Simulation summary

vdW-DF-cx gives ordered CdS0.5Se0.5 (P-4m2, #115) ((001) biaxial strain, ε = +3%) a lowest ω_opt(Γ) (< 0 if imaginary) of 48.32 cm^-1.
PBEsol gives ordered HgS0.5Te0.5 (P3m1, #156) (-2% uniaxial strain parallel to [0001]) a lowest ω_opt(Γ) (< 0 if imaginary) of 13.89 cm^-1.
MACE-MPA-0 (machine-learned potential) gives rutile MnF2 (P4_2/mnm, #136) ((001) biaxial strain, ε = +1.2%) (remark: not the ground state) a lowest ω_opt(Γ) (< 0 if imaginary) of 72.57 cm^-1.
SevenNet-l3i5 (machine-learned potential) gives In3AlGaN2P3 (Cm, #8) a lowest ω_opt(Γ) (< 0 if imaginary) of 57.28 cm^-1.